Computed values

- tetragonal strontium titanate, diffusion of interstitial beryllium, +2 charge state: CCSD(T) embedded in RPA+ (remark: this method missed its lab check) ΔEm for three-dimensional migration 1.27 eV
- zinc-blende ZnS, diffusion of interstitial indium, +1 charge state: HSE (remark: this method missed its lab check) ΔEm for three-dimensional migration 0.33 eV
- SiC, Ta migration by the interstitial mechanism, 3C, charge +4, unpaired electrons: 1: RPA+ on HSE06's orbitals (remark: this method missed its lab check) ΔEm for three-dimensional migration 2.33 eV
- Y2O3 in Ia-3, S migration by the vacancy mechanism, bixbyite, on O's site, paired with a vacancy of O, charge 0: r²SCAN (remark: At the highest saddle the closed shell isn't the lowest electronic state) ΔEm for 3D migration 2.42 eV, highest transition state energy for dopant hopping 2.16 eV